Simulation summary

## breakdown of Rh(CH2CHCH2)3* into Rh(CH2CHCH2)2* and CH2CHCH2* on an Rh(111) surface carrying a preadsorbed I layer of 3.8 atoms per nm², 1.57 nm² cell
harmonic transition-state theory on RPBE//rev-vdW-DF2 results
remark: only an estimate, as no saddle converged
log10 of the backward rate constant in s⁻¹ (300 °C, per site at unit coverages): 3.8

## SiH2I2* → SiH2I* + I* on Cl-precovered, Si-terminated CoSi2(111) (9.0 Cl/nm²), 1.12 nm² cell
optB88-vdW//rev-vdW-DF2 results
remark: the same calculation in rev-vdW-DF2 missed its lab check on clean surfaces' barriers; the surface itself rearranges; the layer rearranges into a higher form than its reference, and a lower one may exist; may include a further rebuilding of the surface; only an estimate, as no saddle converged
reverse activation barrier from the separately adsorbed products: 1.28 eV

## cubic indium aluminum phosphide InAl3P4 (space group #215), Cu incorporated on the Al sublattice (Cu_{Al}), an ordered alloy
DD-RSH-CAM results
remark: this method missed its lab check on levels
zero phonon line (electron capture at charge -1): 0.69 eV
relaxation energy (electron capture at charge -1): 0.15 eV
mean phonon energy (electron capture at charge -1): 33 meV
lower bound on the Huang Rhys factor (electron capture at charge -1): 4.6
classical barrier to nonradiative capture (electron capture at charge -1): 0.46 eV
emission peak if radiative (electron capture at charge -1): 0.53 eV

## cubic zirconium nitride (space group #225), Ga incorporated on the Zr sublattice (Ga_{Zr})
optB86b-vdW on r²SCAN geometries results
remark: not checked against measurements
solution energy (against bulk Ga and bulk Zr): 4.61 eV

## intermediate in the aqueous oxidation of the Si-Si bond of Si(OH)3-Si(SiH3)2GeH3 (a cluster model of SiGe) by H2O2, 3 further explicit waters, etchant at 1 mol/L, multistep oxidation; at this point: adduct
B3LYP-D4/C-PCM results
Si-Si distance (bond to the leaving group): 2.378 Å

## aqueous Si-N bond rupture in the Si(OSiH3)3-NHSiH3 cluster model of Si oxynitride with H2PO4⁻ as the etching species, 3 further explicit waters, etchant at 1 mol/L, associative path
ωB97M-V/C-PCM//B3LYP-D4 results
remark: this method missed its lab check
Gibbs energy of the product complex relative to the separated reactants (25 °C): 7.8 kJ/mol

## hydroxylated monoclinic HfO2 (-111) with terminal OH, bridging OH and H2O densities of 2.3, 2.3 and 2.3 nm⁻² respectively, reaction O-H* + MoO2Cl2 → O-MoO2Cl* + HCl (first ligand exchange), 1.31 nm² cell
r²SCAN+rVV10 results
remark: not checked against measurements; other bonds change too
reaction energy (from the separated reactants to the separated products): -1.38 eV
reaction energy (from the separated reactants to the adsorbed products, before desorption): -1.92 eV
desorption energy of the gaseous product: 0.53 eV

## PtF6 + SiH3N(CH3)2 → Pt(N(CH3)2)F5 + SiH3F (ligand exchange, gas phase)
r²SCAN-D4//ωB97X-D3(BJ) results
remark: not checked against measurements; spin-contaminated; a species has a lower, rearranged form; strong spin-orbit coupling is left out
reaction enthalpy at 298 K: -354.1 kJ/mol

## bare Co(0001), C atom (in CH3; bonded to 3 H, and to 3 Co of the surface) of the adsorbed product of the step AlMe3 → AlMe2* + Me*, coverage 1.19 per nm²
PBEsol ΔSCF on r²SCAN+rVV10 geometries results
remark: not checked against measurements; the product may have lower forms
core-level C 1s binding-energy shift (relative to C bonded to 3 H and Al in gaseous AlMe3, after adding the adsorbate-free surface's work function): -0.53 eV

## clean Ru(0001) surface, band of the bend of CH bonded to two C and Ru (the 6th highest in wavenumber of 7 such; 3 modes per cell) at the reacting site after the step C5H5* → C5H4* + H* (earlier: Cp is adsorbed alone), 1.0 nm² cell
rev-vdW-DF2 results
remark: such values missed their lab check in r2SCAN+rVV10; the product may have lower forms
harmonic wavenumber (intensity-weighted mean): 740 cm-1

## P-4m2 phase of Si3Ge with magnesium substituted for 6.25% of its germanium atoms (7.5×10²⁰ dopants per cm³), ordered alloy, periodic array of neutral dopants, at the undoped r2SCAN lattice, no spin-orbit coupling
LAK on r²SCAN geometries results
remark: not checked against measurements; its carriers are neither clearly free nor bound
energy of the conduction valley at 0.33 of the way from Γ to Z relative to the band edge (undoped host): 0.156 eV
change on doping in the energy of the conduction valley at 0.33 of the way from Γ to Z relative to the band edge: -0.039 eV

## amorphous In-Ga-O with In:Ga = 3:1, Ga atom (bonded to 6 O; 3.39 Å from the defect) at an O vacancy (charge +2; the missing O was bonded to 4 In; nearest metals In at 2.5 Å, In at 2.6 Å, In at 2.7 Å, In at 2.8 Å and Ga at 2.9 Å)
r²SCAN results
remark: such values missed their lab check; a learned potential made the glass
quadrupole coupling C_Q of ⁷¹Ga: 12.1 MHz
field-gradient asymmetry η: 0.43

## bare bixbyite In2O3(111), Hf atom (bonded to 3 N and 5 C, and to O of the surface) of intact adsorbed HfCp(NMe2)3, coverage 0.56 per nm²
r²SCAN ΔSCF on r²SCAN+rVV10 geometries results
remark: not checked against measurements; at best metastable, as a reacted form is lower; less sure for a transition metal in a compound
core-level Hf 4f7/2 binding-energy shift (relative to Hf bonded to 3 N and 5 C in gaseous HfCp(NMe2)3): 1.11 eV
initial-state part of the Hf 4f7/2 shift (relative to Hf bonded to 3 N and 5 C in gaseous HfCp(NMe2)3): 2.14 eV
final-state (screening) part of the Hf 4f7/2 shift (relative to Hf bonded to 3 N and 5 C in gaseous HfCp(NMe2)3): -1.03 eV

## one W interstitial in hydrogenated amorphous silicon carbide, a-SiC:H, at 42% H, mean over cells' lowest sites
HSE06 on r²SCAN geometries results
remark: not checked against measurements; the glass is a bond-switching model; an electronic state is unsure
transition level above valence band (+2/+1): 0.18 eV
transition level above valence band (+1/0): 0.97 eV

## gallium phosphide, Zn–vacancy defect pair (Zn_{Ga}–v_{P}), charge 0, atom: Zn with 3 P at 2.29 Å, part of the defect
r²SCAN ΔSCF results
remark: such values missed their lab check, which had only other elements; one k-point can split like atoms by about 0.3 eV
core-level Zn 2p binding-energy shift (relative to Zn on Ga's site at charge -1): 0.89 eV
initial-state part of the Zn 2p shift (relative to Zn on Ga's site at charge -1): 0.73 eV
final-state (screening) part of the Zn 2p shift (relative to Zn on Ga's site at charge -1): 0.16 eV

## amorphous mixed oxide of indium, gallium and zinc in the atomic proportions 2:3:1, Ga atom (neighbours O at 1.83, 1.84 and 1.95 Å; H at 1.52 Å; nearest metal In at 3.11 Å; 1.52 Å from the defect) at an O vacancy holding two H (charge 0; as two H on metals; the missing O was bonded to 2 In and 2 Ga; nearest metals Ga at 2.2 Å, In at 2.3 Å, In at 2.4 Å, Ga at 2.5 Å and In at 3.4 Å)
HSE06 ΔSCF on r²SCAN geometries results
remark: not checked against measurements; a learned potential made the glass
core-level Ga 2p binding-energy shift (relative to its element's mean in the defect-free film): -0.10 eV

## bare W(110), N atom (in C12H30MoN4; bonded to C and Mo, and to W of the surface; one of 2 alike) of reacted Mo(NtBu)2(NMe2)2 (split into C10H24MoN3 (on W) and C2H6N (on W)), coverage 0.67 per nm²
RPBE ΔSCF on r²SCAN+rVV10 geometries results
remark: not checked against measurements; other products may be lower
core-level N 1s binding-energy shift (relative to N bonded to C and Mo in gaseous Mo(NtBu)2(NMe2)2, after adding the adsorbate-free surface's work function): -0.35 eV

## cubic S3 Se1 Zn4 (space group #215), Mo in an interstitial position (Mo_{i}), an ordered alloy
r²SCAN with HSE06 band edges results
remark: a lower state may be missing
highest stable charge: 3 e
lowest stable charge: -1 e

## zinc oxide, Mo incorporated on the Zn sublattice (Mo_{Zn}), net spin 0 μB at charge +4 and 1 μB at charge +3
HSE results
remark: an unsure charge correction; such values missed their lab check
relaxation energy (charge +4, from the geometry of charge +3): 1.03 eV
Huang Rhys factor (charge +4, from the geometry of charge +3): 35
effective phonon energy (charge +4, along the +4/+3 configuration coordinate): 25 meV
relaxation energy (charge +3, from the geometry of charge +4): 1.16 eV
Huang Rhys factor (charge +3, from the geometry of charge +4): 39
effective phonon energy (charge +3, along the +4/+3 configuration coordinate): 26 meV

## amorphous In-Ga oxide (In:Ga = 2:1), O atom (bonded to 2 In and 1 Ga; 2.72 Å from the defect) at an O vacancy holding one H (charge +1; as H on metal; the missing O was bonded to 2 In and 2 Ga; nearest metals In at 1.9 Å, Ga at 2.0 Å, In at 2.1 Å, Ga at 2.9 Å and Ga at 3.6 Å)
r²SCAN results
remark: such values missed their lab check; a learned potential made the glass; includes a lasting rearrangement of the glass
quadrupole coupling C_Q of ¹⁷O: 4.89 MHz
field-gradient asymmetry η: 0.05

## Si(100)-(2×1):H with one H per dimer Si atom, one impact of a neutral 25 eV Kr atom, incident along the normal, on a line that passes 1.92 Å from Si 1.2 Å below the top and 0.14 Å from Si 2.5 Å below the top, slab at 0 K, at the moment of the greatest force on the projectile
r²SCAN results
remark: not checked against measurements; one trajectory, not a mean
potential energy (relative to the slab at rest and the projectile far away): 11.13 eV

## the gas-phase dissociative ionization e⁻ + BCl2(hfac) → BCl(hfac)⁺ + Cl + 2 e⁻, hfac: hexafluoroacetylacetonato
ωB97M-V//ωB97X-D3(BJ) results
remark: not checked against measurements
thermochemical threshold energy at 0 K: 10.50 eV

## amorphous In-Zn-O with In:Zn = 1:5, Zn atom (bonded to 4 O; 3.27 Å from the defect) at an O vacancy (charge 0; the missing O was bonded to 4 Zn; nearest metals Zn at 1.7 Å, Zn at 1.8 Å, Zn at 1.9 Å, Zn at 2.1 Å and Zn at 3.2 Å)
LAK on r²SCAN geometries results
remark: such values missed their lab check; a learned potential made the glass; it may ionize in a larger cell
quadrupole coupling C_Q of ⁶⁷Zn: 30.4 MHz

## zinc and germanium co-doped GaN, hexagonal BN-like polymorph with planarity enforced, 8.33% and 8.33% of cation sites respectively, stress-free, one quasi-random Ga40Zn4Ge4N48 cell
r²SCAN+rVV10 results
remark: not checked against measurements
energy relative to the wurtzite phase: 454.9 meV per formula unit

## F adatom on Cu(100), 1.7 F atoms/nm², most stable site
r²SCAN+rVV10 on rescaled rev-vdW-DF2 geometries results
remark: the same calculation in rev-vdW-DF2 missed its lab check on pure metals; has an imaginary mode, so a lower structure may lie near
adsorption energy (F taken from gaseous HF minus ½ H2, negative if exothermic): -0.56 eV

## metal-insulator-metal stack (monoclinic HfO2(001), TaN(001) electrodes), Hf atom (bonded to 4 O at 2.01 to 2.10 Å, 1 H at 2.29 Å and 1 N at 2.43 Å; bonded to the added H; 2.5 Å into the monoclinic HfO2(001) from the electrode's outer plane) at interstitial H (1.8 Å into the monoclinic HfO2(001) from the electrode's outer plane) in a stack
r²SCAN results
remark: one small model of the interface; the stack has a lower, rebuilt form
Bader charge of Hf (ground state): 2.65 e
gain of electrons on the atom with a core hole (in the bands within about 1 eV of the Fermi level): 0.70

## the reactant complex of the gas-phase protolysis VCl4 + (CH3)2NNH2 → V(CH3N(CH3)NH)Cl3 + HCl, doublet
PW6B95-D3(BJ)//ωB97X-D3(BJ) results
remark: not checked against measurements
enthalpy at 298 K relative to the separated reactants: -76.6 kJ/mol

## Al(C2H5)3 on Al-terminated RuAl(100) with a preadsorbed CO density of 7.4 × 10¹⁴ cm⁻², 1.07 nm² cell
RPBE//rev-vdW-DF2 results
remark: the same calculation in rev-vdW-DF2 missed its lab check on clean surfaces; the layer rearranges into a lower form than its reference
adsorption energy (negative if bound): 1.12 eV

## amorphous In-Ga-Zn oxide (In:Ga:Zn = 5:1:6), O atom (bonded to 2 In and 1 Zn at 1.99 to 2.09 Å), defect-free, quenched sample 6
LAK on r²SCAN geometries results
remark: such values missed their lab check; a learned potential made the glass
quadrupole coupling C_Q of ¹⁷O: 3.77 MHz

## InMe3 adsorbed on Ge(110), with one H on each top Ge atom, coverage 0.74 per nm², intact
ωB97M-V//r²SCAN+rVV10 results
remark: not checked against measurements
adsorption energy (negative if bound): -0.50 eV

## amorphous In-Zn-O with In:Zn = 1:1, O atom (neighbours Zn at 1.94 Å (which has 4 O), Zn at 2.02 Å (4 O), In at 2.17 Å (6 O), In at 2.47 Å (4 O); 3.9 Å from the defect) at an O vacancy holding one H (charge -1; as H on metal; the missing O was bonded to 1 In and 2 Zn; nearest metals Zn at 1.7 Å, In at 1.9 Å, Zn at 2.0 Å, Zn at 3.1 Å and Zn at 3.4 Å)
HSE06 ΔSCF on r²SCAN geometries results
remark: not checked against measurements; a learned potential made the glass; it may ionize in a larger cell; metals trap two of the electrons, and in HSE06 such forms are almost never as stable as charge +1; without the cell's charged background, about 0.2 eV higher per unit of positive charge
core-level O 1s binding-energy shift (relative to its element's mean in the defect-free film): -0.49 eV

## orthorhombic Cu-Al compound Cu3Al (space group #59), free-standing (010) nanofilm (thickness 1.16 nm), with the a axis shorter than b, 9 atomic layers, both faces Al/Cu-terminated
r²SCAN results
relaxed interlayer spacing (layers 1 and 2 from the top): 1.153 Å
relaxed interlayer spacing (layers 2 and 3 from the top): 1.360 Å
relaxed interlayer spacing (layers 3 and 4 from the top): 1.260 Å